DFT results

We ran DFT (PBE) on Ti3Sn in Pm-3m and found that its mean atomic volume is 18.2 A^3/atom.